First-principles data

HSE06 hybrid DFT predicts that Eu2MgH6 [P-3m1] has a calculated band gap of 1.7 eV.
r2SCAN meta-GGA predicts that Fe6AlGe [P4/mmm, #123] has a net spin moment of 1.8 μB per atom.